Simulation summary

hexagonal C1 Si1 V2 (space group P6_3/mmc) / r2SCAN / colour CIELAB (L*): 75 / colour CIELAB (a*): 0.00 / colour CIELAB (b*): 5 / colour CIELAB (C*): 5
monoclinic Ca5 Ge4 (space group C2/m) / r2SCAN / colour CIELAB (L*): 74 / colour CIELAB (a*): -4 / colour CIELAB (b*): -1 / colour CIELAB (C*): 4